PBEsol ΔSCF on r²SCAN+rVV10 geometries run on clean, distorted cubic TaN(100) surface, F atom (bonded to W, and to Ta of the surface; F-W 2.02 Å, F-surface Ta 2.33 Å) of intact adsorbed WF6, areal coverage of 0.65 per square nanometer (remark: not checked against measurements; the thin slab distorts; the surface is metastable, as it has a lower form; a lower magnetic state wasn't used; the slab is probably too thin, so it may be 0.4 eV off; a bond of the surface opens) finished: core-level F 1s binding-energy shift (relative to F bonded to W in gaseous WF6, after adding the adsorbate-free surface's work function) = -5.46 eV
DD-r²SCAN run on β-silicon nitride, V_N-P_Si, N site type: 3 × Si at mean 1.74 Å, spin polarization 0 μB at q = +2 and 1 μB at q = +1 (remark: one charge is never the lowest (negative U); such values missed their lab check) finished: vertical emission energy if radiative (electron capture at charge +2) = 3.43 eV, vertical photoionization energy (electron release from charge +1) = 6.41 eV, vertical emission energy if radiative (hole capture at charge +1) = 0.54 eV, vertical photoionization energy (hole release from charge +2) = 3.52 eV
r²SCAN-D4//ωB97X-D3(BJ) run on homogeneous gas-phase protolytic reaction between Ta(NH2)I4 and NH3 producing Ta(NH2)2I3 and HI (remark: the same calculation in ωB97M-V missed its lab check on activation energies) finished: transition-state enthalpy at 298 K (relative to the separated reactants, singlet path, step 2 of 2) = 3.7 kJ/mol
ωB97X-D3(BJ) run on addition channel of the gas-phase RuOF4 + N2H4 reaction leading to Ru(NH2NH)(OH)F4 finished: Hirshfeld charge on the Ru in the first reactant = 1.00 e, H-N distance (reacting bond in the second reactant) = 1.02 Å, H-N Mayer bond order (reacting bond in the second reactant) = 0.99
TASK on r²SCAN+rVV10 geometries run on a shorted capacitor of polar (Pca21) Hf0.5Zr0.5O2 (001) between Mo(110) electrodes, 8 cation planes thick, ordered alloy, bcc Mo strained to fit the film, abrupt single-domain model, polarization counted from cubic fluorite, with Ta in place of the metal of the electrode's first plane at its top interface, polarized toward the top interface (remark: not checked against measurements) finished: out-of-plane electric field in the film (negative if it opposes the polarization) = -2.3 MV/cm
PBE0-D3(BJ) on r²SCAN+rVV10 geometries run on amorphous SiO_x network with stoichiometry x = 1.75 (represented by Si40O70), reaction Si-O + HCl → Si-Cl + H-O of one molecule with one Si-O bond, mean value for 3 representative bonds (remark: barely checked against measurements; the glass is a bond-switching model; probably about 0.2 eV too low, to judge by coupled cluster on molecules) finished: transition-state energy (relative to the free gas and the empty glass) = 1.78 eV, activation barrier (from the molecule's lowest state beside the bond) = 1.63 eV
LAK on r²SCAN geometries run on non-crystalline Ga-Zn oxide of metal composition Ga:Zn = 1:1, Ga atom (bonded to 4 O; 3.66 Å from the defect) at an O vacancy holding one H (charge -1; as H on metal; the missing O was bonded to 2 Ga and 1 Zn; nearest metals Zn at 1.7 Å, Ga at 1.9 Å, Zn at 2.5 Å, Zn at 3.0 Å and Ga at 3.1 Å) (remark: such values missed their lab check; a learned potential made the glass; metals trap two of the electrons; includes a lasting rearrangement of the glass; the sign means little, as η is near 1) finished: quadrupole coupling C_Q of ⁷¹Ga = -19.7 MHz
DFT (r2SCAN) run on wurtzite gallium(III) nitride [No. 186], Zn_Ga-Fe_Ga, total magnetization (μB): 4 for q = 0, 5 for q = -1, metastable minimum for q = 0 (remark: this method missed its lab check) finished: transition level above valence band (0/-1) = 0.59 eV, transition level below conduction band (0/-1) = 1.77 eV
PBEsol ΔSCF on r²SCAN+rVV10 geometries run on amorphous InGaZnO4 with 6.9 OH groups/nm², Zn atom (bonded to 2 C, and to O of the surface) of intact adsorbed ZnEt2, areal coverage of 0.43 per square nanometer (remark: its lab check passed, but had no case like this; one small patch, and a learned potential made the glass; the surface is metastable, as it has a lower form) finished: core-level Zn 2p3/2 binding-energy shift (relative to the substrate's own line) = 0.58 eV
RPBE//rev-vdW-DF2 run on the reaction CH3OH* → CH2OH* + H* on Ru(10-15) precovered with 1.2 chd per nm², 1.69 nm² cell, chd: 1,3-cyclohexadiene (remark: any barrier to entering the layer is left out) finished: energy of the transition state relative to the gas-phase reactant = 0.74 eV
DFT (r2SCAN) run on rutile germania, Tc_Ge, total magnetic moment 3 μB for q = 0 and 2 μB for q = -1 (remark: one charge would lose its carrier to a band; such values missed their lab check) finished: relaxation energy (charge 0, from the geometry of charge -1) = 0.63 eV, Huang Rhys factor (charge 0, from the geometry of charge -1) = 8.1, effective phonon energy (charge 0, along the 0/-1 configuration coordinate) = 66 meV, relaxation energy (charge -1, from the geometry of charge 0) = 0.58 eV, Huang Rhys factor (charge -1, from the geometry of charge 0) = 7.5, effective phonon energy (charge -1, along the 0/-1 configuration coordinate) = 65 meV
DD-r²SCAN run on tetragonal STO [No. 140], Cr_Ti, total magnetic moment 2 μB for q = 0 and 3 μB for q = -1 (remark: depends on the cell's size; may include a distortion of the host itself; such values missed their lab check) finished: relaxation energy (charge 0, from the geometry of charge -1) = 1.05 eV, Huang Rhys factor (charge 0, from the geometry of charge -1) = 23, effective phonon energy (charge 0, along the 0/-1 configuration coordinate) = 37 meV, relaxation energy (charge -1, from the geometry of charge 0) = 1.20 eV, Huang Rhys factor (charge -1, from the geometry of charge 0) = 26, effective phonon energy (charge -1, along the 0/-1 configuration coordinate) = 39 meV
HSE06 ΔSCF on r²SCAN+rVV10 geometries run on fluorinated wurtzite ZnO(10-10), with 11.9 F per nm², F atom (bonded to Mo, and to Zn of the surface; one of 2 alike) of intact adsorbed MoF6, coverage 0.75 per nm² (remark: not checked against measurements; the surface is metastable, as it has a lower form; partly dissociated, with a bond stretched by over 18%; at best metastable, as a reacted form is lower; a bond of the surface opens) finished: core-level F 1s binding-energy shift (relative to F bonded to Mo in gaseous MoF6) = -1.43 eV
HSE06-D3(BJ)//r²SCAN+rVV10 run on hydroxylated monoclinic HfO2(-111), with 2.3 terminal OH and 2.3 bridging OH per nm², reaction O-H* + TiI4 → O-TiI3* + HI (first ligand exchange), 1.31 nm² cell finished: calculated gap of the thin slab with its surface states (before the step) = 5.93 eV, highest occupied level of the slab (before the step, relative to vacuum) = -7.75 eV, lowest unoccupied level of the slab (before the step, relative to vacuum) = -1.82 eV, calculated gap of the thin slab with its surface states (after the step, with any gaseous product gone) = 2.36 eV, highest occupied level of the slab (after the step, with any gaseous product gone, relative to vacuum) = -6.76 eV, lowest unoccupied level of the slab (after the step, with any gaseous product gone, relative to vacuum) = -4.40 eV
LC-ωPBE-D3(BJ)/SMD//B3LYP-D4 with no outer waters run on conversion of aqueous [Hf(HPO4)(H2O)6]²⁺ to [Hf(H2PO4)2(H2O)6]²⁺ by uptake of one H3PO4, ligand, in any protonation state: phosphate (remark: not checked against measurements, and ωB97M-V/SMD's mean absolute error on binding constants is 9.3 log units) finished: log10 of the equilibrium constant at 25 °C = 7.3
r²SCAN ΔSCF on r²SCAN+rVV10 geometries run on clean (110) surface of molybdenum, N atom (bonded to 2 H and C, and to Mo of the surface) of intact adsorbed MeNH2, areal coverage of 0.89 per square nanometer (remark: not checked against measurements) finished: core-level N 1s binding-energy shift (relative to N bonded to 2 H and C in gaseous MeNH2, after adding the adsorbate-free surface's work function) = -0.44 eV, initial-state part of the N 1s shift (relative to N bonded to 2 H and C in gaseous MeNH2, after adding the adsorbate-free surface's work function) = 2.80 eV, final-state (screening) part of the N 1s shift (relative to N bonded to 2 H and C in gaseous MeNH2, after adding the adsorbate-free surface's work function) = -3.24 eV